Computed values

The removal of one surface atom as Ir(g) on Ir(111) + 5.2 N/nm² (adsorbed on the bare surface) (0.76 nm² slab cell) was studied in RPBE//r²SCAN+rVV10 (remark: not checked against measurements; an upper bound), where its removal energy at the easiest site found, with any ligands taken from the surface equals 7.57 eV.
A surface Rh atom (bonded to 9 Rh, and to Cl and Hf of the adsorbate; 0.1 Å above the adsorbate-free surface's top heavy atom; one of 2 alike) beside the adsorbed product of the step HfCl4 → HfCl3* + Cl* on bare (111)-oriented rhodium surface (coverage 1.01 × 10¹⁴ cm⁻²) was studied in r²SCAN+rVV10 (remark: the product may have lower forms), where its min. Rh-Rh bond distance equals 2.65 Å, its longest Rh–Rh bond equals 2.77 Å, its Rh–Cl bond length to the adsorbate equals 2.52 Å and its Rh–Hf bond length to the adsorbate equals 2.85 Å.
the aqueous cleavage of the Si-N bond of Si(OH)2-NH in the ring Si(OH)2NH(SiH2NH)2 (a cluster model of silicon nitride) by HF with H3O⁺ (associative mechanism, 3 additional explicit waters, preformed etchant complex at 1 mol/L) was studied in ωB97M-V/SMD//B3LYP-D4 (remark: this method missed its lab check), where its electronic energy change on forming the reactant complex from the isolated reactants equals -74.2 kJ/mol, its electronic energy of the first saddle point (Si–F bond formation) measured from the separated reactants equals -48.2 kJ/mol, its electronic energy change from the separated reactants to the first intermediate (adduct) equals -105.5 kJ/mol, its electronic energy of TS2 (H transfer) relative to the separated reactants equals -96.6 kJ/mol, its electronic energy ΔE of intermediate 2 (adduct) referenced to the free reactants equals -119.5 kJ/mol and its ΔE_elec of the product complex vs. separated reactants equals -161.6 kJ/mol.
aqueous [Ag(CH2N5)(H2O)] (linear, singlet, ligand bound by 1 ring N; ligand, in any protonation state: 5-aminotetrazolate) was studied in B3LYP-D4/C-PCM with no outer waters, where its oxygen–hydrogen bond length for the most positive hydrogen equals 0.972 Å, its zero-point energy (ZPE) equals 201.8 kJ/mol and its co-ordination number of the silver centre equals 2.
Within LAK on r²SCAN geometries, an O atom (bonded to 2 In and 1 Zn at 1.93 to 2.08 Å) in amorphous InGaZnO4 (cooled at 270 K/ps) (defect-free, quenched sample 6) (remark: such values missed their lab check; a learned potential made the glass) is found to have a ¹⁷O quadrupolar coupling constant C_Q of 4.54 MHz.
the reaction Ru(tmm)(CO)3(g) + 4 SiH2I2(g) → RuSi(s) + SiI4(g) + 2 C2H4(g) + 2 SiI2(g) + 3 CO(g) + 3 H2(g) (tmm: trimethylenemethane) was studied in RPBE//rev-vdW-DF2 (remark: this method missed its lab check, putting depositions too far uphill), where its electronic contribution to the reaction energy equals 3.52 eV, its reaction free energy ΔG(T = 200 °C, pi = 1 bar for each gas) equals -0.65 eV, its reaction free energy ΔG(T = 300 °C, pi = 1 bar for each gas) equals -1.46 eV and its reaction free energy ΔG(T = 400 °C, pi = 1 bar for each gas) equals -2.27 eV.
Within r2SCAN, the (31-41) twin boundary in WC-type WC (remark: not checked against measurements) is found to have a work of decohesion to relaxed, pristine free surfaces of 4.73 J/m^2 and an ideal work of cleavage of the bulk crystal on the GB planes of 8.44 J/m^2.
Within r²SCAN on r²SCAN+rVV10 geometries, intact adsorbed SiMe3(NEt2) on α-cristobalite SiO2(101) with 4.9 single silanols per nm² (coverage 0.61 per nm²) is found to have an E_vac(with adsorbate) − E_vac(without adsorbate) of -0.48 eV.